According to r2SCAN with semicore states, an O atom (bonded to 1 In and 2 Ga at 1.82 to 2.16 Å) in amorphous In-Ga-Zn oxide (In:Ga:Zn = 1:3:2) (defect-free, quenched sample 1) (remark: such values missed their lab check; a learned potential made the glass) has a ¹⁷O quadrupole coupling constant (C_Q) of 3.98 MHz.

At the DFT (r2SCAN) level, an O atom (bonded to 2 In, 1 Ga and 1 Zn; 3.89 Å from the defect) at interstitial H (charge +1; as a hydroxyl; nearest metals Ga at 2.4 Å, In at 2.6 Å, In at 2.7 Å, In at 2.9 Å and In at 3.0 Å) in amorphous In-Ga-Zn-O (In:Ga:Zn = 1:2:1) (remark: such values missed their lab check; a learned potential made the glass) shows a ¹⁷O quadrupole coupling constant (C_Q) of 1.30 MHz and an EFG asymmetry parameter η of 0.34.

At the DFT (r2SCAN) level, an O atom (bonded to 3 Ga; 3.04 Å from the defect) at an O vacancy holding one H (charge +1; as H on metal; the missing O was bonded to 3 Ga; nearest metals Ga at 1.8 Å, Ga at 1.9 Å, Ga at 2.4 Å, Ga at 3.3 Å and Ga at 3.6 Å) in amorphous form of Ga2O3 (remark: such values missed their lab check; a learned potential made the glass) shows a ¹⁷O quadrupole coupling constant (C_Q) of 6.18 MHz and an EFG asymmetry parameter η of 0.43.

At the LAK on r2SCAN geometries level, an O atom (bonded to 3 In and 1 Zn; 3.99 Å from the defect) at interstitial H (charge -1; as a hydroxyl; nearest metals In at 2.6 Å, Zn at 2.7 Å, In at 2.7 Å, Ga at 3.0 Å and Ga at 3.1 Å) in amorphous InGaZnO4 of low density (4.75 g/cm³) (remark: such values missed their lab check; a learned potential made the glass; metals trap two of the electrons, and in HSE06 such forms are almost never as stable as charge +1) shows a ¹⁷O quadrupole coupling constant (C_Q) of 2.75 MHz.

At the HSE06 on r2SCAN geometries level, an O atom (bonded to 2 In and 2 Ga; 2.57 Å from the defect) at interstitial H (charge -1; as H on metal; nearest metals In at 1.7 Å, In at 2.0 Å, Ga at 2.6 Å, Ga at 2.7 Å and Ga at 3.5 Å) in amorphous In-Ga-Zn-O (In:Ga:Zn = 3:2:1) (remark: such values missed their lab check; a learned potential made the glass; usually not the lowest form at this charge) shows a ¹⁷O quadrupole coupling constant (C_Q) of -3.07 MHz.

At the LAK on r2SCAN geometries level, an O atom (bonded to 2 In and 1 Zn; 3.15 Å from the defect) at an O vacancy (charge +2; the missing O was bonded to 1 In, 1 Ga and 2 Zn; nearest metals Zn at 2.3 Å, In at 2.7 Å, Zn at 2.7 Å, Ga at 2.9 Å and Ga at 3.3 Å) in amorphous In-Ga-Zn-O (In:Ga:Zn = 3:1:2) (remark: such values missed their lab check; a learned potential made the glass) shows a ¹⁷O quadrupole coupling constant (C_Q) of 4.29 MHz.

According to LAK on r2SCAN geometries, an O atom (bonded to 3 In and 1 Zn; 3.97 Å from the defect) at an O vacancy (charge +2; the missing O was bonded to 2 In, 1 Ga and 1 Zn; nearest metals Ga at 2.3 Å, In at 2.3 Å, In at 2.5 Å, Zn at 2.7 Å and In at 3.6 Å) in amorphous In-Ga-Zn-O (In:Ga:Zn = 4:1:1) (remark: such values missed their lab check; a learned potential made the glass; includes a lasting rearrangement of the glass) has a ¹⁷O quadrupole coupling constant (C_Q) of 1.33 MHz.

At the DFT (r2SCAN) level, an O atom (of a hydroxyl; neighbours In at 2.14 Å (which has 6 O), In at 2.34 Å (6 O), In at 2.43 Å (5 O); H at 0.969 Å; 0.97 Å from the defect) at interstitial H (charge +1; as a hydroxyl; nearest metals In at 2.5 Å, In at 2.8 Å, In at 2.9 Å, In at 3.1 Å and In at 3.1 Å) in amorphous In-Ga-Zn-O (In:Ga:Zn = 3:1:1) (remark: such values missed their lab check; a learned potential made the glass) shows a ¹⁷O quadrupole coupling constant (C_Q) of -5.84 MHz and an EFG asymmetry parameter η of 0.77.

At the HSE06 on r2SCAN geometries level, an O atom (bonded to 2 In and 1 Ga; 3.24 Å from the defect) at an O vacancy holding two H (charge +2; as one H on metal and a hydroxyl; the missing O was bonded to 2 In and 2 Ga; nearest metals Ga at 1.8 Å, Ga at 2.2 Å, In at 2.4 Å, In at 2.5 Å and Zn at 3.5 Å) in amorphous In-Ga-Zn oxide (In:Ga:Zn = 4:2:3) (remark: such values missed their lab check; a learned potential made the glass) shows a ¹⁷O quadrupole coupling constant (C_Q) of 4.56 MHz.

According to HSE06 on r2SCAN geometries, an O atom (bonded to 4 In; 2.87 Å from the defect) at interstitial H (charge +1; as a hydroxyl; nearest metals In at 2.6 Å, In at 2.8 Å, In at 2.9 Å, In at 3.2 Å and In at 3.3 Å) in amorphous form of In2O3 (remark: such values missed their lab check; a learned potential made the glass) has a ¹⁷O quadrupole coupling constant (C_Q) of -2.28 MHz.

At the HSE06 on r2SCAN geometries level, an O atom (bonded to 2 In and 1 Ga at 1.87 to 2.19 Å) in amorphous In-Ga-O with In:Ga = 1:1 (quenched, defect-free, sample ID 3) (remark: such values missed their lab check; a learned potential made the glass) shows a ¹⁷O quadrupole coupling constant (C_Q) of 6.43 MHz.

At the DFT (r2SCAN) level, an O atom (bonded to 3 In; to 4 In without the defect; 2.72 Å from the defect) at an O vacancy (charge +2; the missing O was bonded to 3 In and 1 Zn; nearest metals In at 2.3 Å, In at 2.7 Å, Zn at 2.7 Å, In at 2.8 Å and In at 3.4 Å) in amorphous In-Ga-Zn-O (In:Ga:Zn = 5:1:3) (remark: such values missed their lab check; a learned potential made the glass; includes a lasting rearrangement of the glass) shows a ¹⁷O quadrupole coupling constant (C_Q) of 4.14 MHz and an EFG asymmetry parameter η of 0.65.

According to LAK on r2SCAN geometries, an O atom (bonded to 3 In and 1 Ga; 3.80 Å from the defect) at an O vacancy holding one H (charge +1; as H on metal; the missing O was bonded to 3 In and 1 Zn; nearest metals In at 1.9 Å, In at 2.2 Å, In at 2.3 Å, Ga at 3.5 Å and Zn at 3.5 Å) in amorphous In-Ga-Zn-O (In:Ga:Zn = 2:1:1) (remark: such values missed their lab check; a learned potential made the glass; includes a lasting rearrangement of the glass) has a ¹⁷O quadrupole coupling constant (C_Q) of -1.19 MHz.

According to DFT (r2SCAN), an O atom (bonded to 1 In and 2 Ga at 1.89 to 2.18 Å) in amorphous In-Ga-O with In:Ga = 2:1 (quenched, defect-free, sample ID 1) (remark: such values missed their lab check; a learned potential made the glass) has a ¹⁷O quadrupole coupling constant (C_Q) of 5.81 MHz and an EFG asymmetry parameter η of 0.60.

At the DFT (r2SCAN) level, an O atom (bonded to 1 In, 1 Ga and 1 Zn; 3.46 Å from the defect) at interstitial H (charge -1; as a hydroxyl; nearest metals Zn at 2.5 Å, Ga at 2.6 Å, In at 2.8 Å, In at 2.9 Å and In at 3.0 Å) in amorphous In-Ga-Zn oxide (In:Ga:Zn = 2:3:1) (remark: such values missed their lab check; a learned potential made the glass; metals trap two of the electrons, and in HSE06 such forms are almost never as stable as charge +1; includes a lasting rearrangement of the glass) shows a ¹⁷O quadrupole coupling constant (C_Q) of 5.77 MHz and an EFG asymmetry parameter η of 0.19.

According to LAK on r2SCAN geometries, an O atom (neighbours Ga at 1.86 Å (which has 3 O), In at 2.09 Å (5 O), In at 2.43 Å (6 O); 2.89 Å from the defect) at interstitial H (charge -1; as H on metal; nearest metals Ga at 1.5 Å, Ga at 3.0 Å, In at 3.0 Å, Ga at 3.1 Å and Ga at 3.2 Å) in amorphous In-Ga-O with In:Ga = 3:1 (remark: such values missed their lab check; a learned potential made the glass; usually not the lowest form at this charge) has a ¹⁷O quadrupole coupling constant (C_Q) of 5.37 MHz and an EFG asymmetry parameter η of 0.76.

According to LAK on r2SCAN geometries, an O atom (bonded to 2 In and 1 Ga; 3.46 Å from the defect) at an O vacancy (charge +2; the missing O was bonded to 4 In; nearest metals In at 2.0 Å, In at 2.2 Å, In at 2.5 Å, Ga at 3.2 Å and In at 3.5 Å) in amorphous In-Ga-O with In:Ga = 1:2 (remark: such values missed their lab check; a learned potential made the glass; includes a lasting rearrangement of the glass; the sign means little, as η is near 1) has a ¹⁷O quadrupole coupling constant (C_Q) of 5.74 MHz.

At the DFT (r2SCAN) level, an O atom (bonded to 3 In; 2.77 Å from the defect) at interstitial H (charge -1; as H on metal; nearest metals In at 1.8 Å, In at 2.7 Å, In at 2.7 Å, In at 3.1 Å and In at 3.1 Å) in amorphous In-Ga-Zn-O (In:Ga:Zn = 10:1:1) (remark: such values missed their lab check; a learned potential made the glass; usually not the lowest form at this charge) shows a ¹⁷O quadrupole coupling constant (C_Q) of 4.87 MHz and an EFG asymmetry parameter η of 0.82.

According to DFT (r2SCAN), an O atom (bonded to 1 In and 3 Zn; 2.79 Å from the defect) at an O vacancy holding one H (charge +1; as H on metal; the missing O was bonded to 1 In and 3 Zn; nearest metals Zn at 1.9 Å, Zn at 2.0 Å, In at 2.4 Å, Zn at 2.8 Å and Zn at 3.1 Å) in amorphous In-Zn-O with In:Zn = 1:5 (remark: such values missed their lab check; a learned potential made the glass) has a ¹⁷O quadrupole coupling constant (C_Q) of 3.12 MHz and an EFG asymmetry parameter η of 0.79.

At the HSE06 on r2SCAN geometries level, an O atom (bonded to 1 Ga and 2 Zn; to 1 Ga and 3 Zn without the defect; 3.17 Å from the defect) at an O vacancy holding two H (charge 0; as two H on metals; the missing O was bonded to 1 Ga and 3 Zn; nearest metals Zn at 1.6 Å, Ga at 1.9 Å, Zn at 1.9 Å, Zn at 3.0 Å and Zn at 3.2 Å) in amorphous Ga-Zn-O with Ga:Zn = 1:2 (remark: such values missed their lab check; a learned potential made the glass) shows a ¹⁷O quadrupole coupling constant (C_Q) of 3.23 MHz.

According to HSE06 on r2SCAN geometries, an O atom (bonded to 1 In and 2 Ga at 1.84 to 2.15 Å) in amorphous In-Ga-Zn oxide (In:Ga:Zn = 1:1:2) (defect-free, quenched sample 6) (remark: such values missed their lab check; a learned potential made the glass) has a ¹⁷O quadrupole coupling constant (C_Q) of -4.24 MHz.

According to DFT (r2SCAN), an O atom (bonded to 2 In and 2 Zn; 2.80 Å from the defect) at an O vacancy holding one H (charge -1; as H on metal; the missing O was bonded to 1 In and 3 Zn; nearest metals Zn at 1.6 Å, Zn at 1.8 Å, In at 2.0 Å, Zn at 2.2 Å and Zn at 3.1 Å) in amorphous In-Ga-Zn-O (In:Ga:Zn = 5:1:6) (remark: such values missed their lab check; a learned potential made the glass; it may ionize in a larger cell; metals trap two of the electrons, and in HSE06 such forms are almost never as stable as charge +1) has a ¹⁷O quadrupole coupling constant (C_Q) of -3.13 MHz and an EFG asymmetry parameter η of 0.79.

At the HSE06 on r2SCAN geometries level, an O atom (bonded to 2 Ga; 3.88 Å from the defect) at an O vacancy (charge 0; the missing O was bonded to 2 Ga and 1 Zn; nearest metals Ga at 1.3 Å, Ga at 1.7 Å, Zn at 2.3 Å, Ga at 3.1 Å and Zn at 3.1 Å) in amorphous In-Ga-Zn-O (In:Ga:Zn = 1:3:6) (remark: such values missed their lab check; a learned potential made the glass; the sign means little, as η is near 1) shows a ¹⁷O quadrupole coupling constant (C_Q) of -5.44 MHz.

At the DFT (r2SCAN) level, an O atom (bonded to 1 In, 1 Ga and 1 Zn; 3.89 Å from the defect) at interstitial H (charge +1; as a hydroxyl; nearest metals Zn at 2.3 Å, Zn at 2.5 Å, In at 2.7 Å, Ga at 2.9 Å and Ga at 3.0 Å) in amorphous In-Ga-Zn-O (In:Ga:Zn = 2:2:1) (remark: such values missed their lab check; a learned potential made the glass; includes a lasting rearrangement of the glass) shows a ¹⁷O quadrupole coupling constant (C_Q) of 3.84 MHz and an EFG asymmetry parameter η of 0.54.